r²SCAN gives the (111) surface of CuMoO4-III (P-1) (ending in 2 O over O) a surface energy of 0.4 J/m^2.
r²SCAN gives the (101) face of Ti₃Pt₄Bi₂Sb₂ (I4̄2m) (terminated by a half layer of Bi, with Pt beneath) a surface energy of 1.3 J/m^2.
r2SCAN+rVV10 gives the (001) face of NaP₁₅ (P1̄) (P-terminated, with 2 P, 2 P, P and P beneath) a surface energy of 0.2 J/m^2.
r²SCAN predicts that the (100) face of wurtzite-derived Zn₂PN₃ (Zn-terminated, with N beneath) has a surface energy of 1.4 J/m^2.
r²SCAN predicts that the (101̄0) face of Lu₆FeSb₂ (P6̄2m) (Lu-terminated, with Sb beneath) has a surface energy of 1.0 J/m^2.
r²SCAN predicts that the (010) face of FeMo₃S₄ (P1̄) (FeS-terminated, with S beneath) has a surface energy of 0.4 J/m^2.
r²SCAN gives the (0001) face of TlPd₂Se₃ (P3̄m1) (Tl-terminated, with 3 Se beneath) a surface energy of 0.1 J/m^2.
r²SCAN predicts that the (001) face of strontium metasilicate (P2₁2₁2₁) (O-terminated, with Sr beneath) has a surface energy of 0.6 J/m^2.
r²SCAN predicts that the (11-1) surface of AgBi3S5 (C2/m) (ending in S over BiS) has a surface energy of 0.3 J/m^2.
r²SCAN predicts that the (100) surface of spinel MgRh2O4 (Fd-3m) (ending in half a plane of Mg over 2 O) has a surface energy of 1.6 J/m^2.
r²SCAN predicts that the (112) face of Ag₂Cu₂O₃ (I4₁/amd) (terminated by a half layer of AgCuO₂, with AgCuO beneath) has a surface energy of 0.9 J/m^2.
r2SCAN+rVV10 predicts that the (112) face of LiNO₃·3H₂O (Cmcm) (terminated by O (out of NO₃H), with H, NO₂H (out of NO₃H) and H beneath) has a surface energy of 0.3 J/m^2.
r²SCAN predicts that the (101̄4) face of La₂MgRuO₆ (R3̄) (terminated by 2 O, with La₂MgRuO₂ beneath) has a surface energy of 1.3 J/m^2.
r2SCAN+U predicts that the (110) face of SrCaMn₂O₆ (Pmc2₁) (O-terminated, with a half layer of Mn and O beneath) has a surface energy of 1.3 J/m^2.
r²SCAN predicts that the (112̄0) face of Ag₆SiF₁₂ (R3̄) (AgF-terminated, with Ag beneath) has a surface energy of 0.3 J/m^2.
r²SCAN predicts that the (101̄1) face of kagome Fe₃Sn₂ (Sn-terminated, with Fe beneath) has a surface energy of 1.1 J/m^2.
r²SCAN predicts that the (110) face of double perovskite Ba₂YSbO₆ (Fm3̄m) (terminated by 2 O, with Ba₂YSbO₂ beneath) has a surface energy of 1.6 J/m^2.
r²SCAN predicts that the (110) face of KBi₂CuS₄ (Cmc2₁) (S-terminated, with Bi beneath) has a surface energy of 0.3 J/m^2.
r2SCAN+rVV10 gives the (001) face of Pb₂PdBr₆ (P2₁/c) (Br-terminated, with Br and Pb beneath) a surface energy of 0.3 J/m^2.
r²SCAN predicts that the (100) face of Sr₂LaTa₃O₁₁ (Immm) (Sr₂LaTa₃O₁₁-terminated, with Sr₂LaTa₃O₁₁ beneath) has a surface energy of 1.2 J/m^2.
r²SCAN gives the (101) face of melilite-type Sr₂MgGe₂O₇ (terminated by O (out of GeO), with Sr, O, O, Ge (out of GeO) and O beneath) a surface energy of 1.0 J/m^2.
r²SCAN predicts that the (1̄11) face of Ni₇PtSi₈ (P1̄) (terminated by 2 Si, with 2 Ni and Ni₂Si₂ beneath) has a surface energy of 1.7 J/m^2.
r²SCAN gives the (130) surface of LaCo5P3 (Cmcm) (ending in P (out of Co2P) over half a plane of La, 2 Co, 2 Co (out of Co2P) and 2 P) a surface energy of 1.7 J/m^2.
r²SCAN gives the (001) face of CoNiSi (Pnma) (Ni-terminated, with Si beneath) a surface energy of 2.2 J/m^2.
r2SCAN+rVV10 predicts that the (021) surface of CsAgBr2 (Cmcm) (ending in Cs over Br) has a surface energy of 0.3 J/m^2.
r²SCAN predicts that the (101̄0) face of dinickel germanide (P6₃/mmc) (terminated by a half layer of Ni, with NiGe beneath) has a surface energy of 1.7 J/m^2.
r²SCAN predicts that the (112) surface of SrAgAsO4 (Cmcm) (ending in O over O) has a surface energy of 0.5 J/m^2.
r²SCAN gives the (112) face of PbZrO₄ (I4₁/a) (terminated by 2 O, with O beneath) a surface energy of 1.1 J/m^2.
r2SCAN+U+rVV10 gives the (100) face of MoO(HSO₄)(SO₄) (P2₁/c) (O-terminated, with O and S beneath) a surface energy of 0.2 J/m^2.
r²SCAN gives the (211) face of GdNi₄P₂ (P4₂/mnm) (Ni-terminated, with NiP beneath) a surface energy of 1.6 J/m^2.
r²SCAN predicts that the (110) face of Sr₃Ru₄Ga₄ (I4̄3m) (terminated by a half layer of Sr, with Ga beneath) has a surface energy of 1.2 J/m^2.
r²SCAN predicts that the (001) face of lisiguangite (BiCuPtS₃) (Cu-terminated, with 2 S beneath) has a surface energy of 0.3 J/m^2.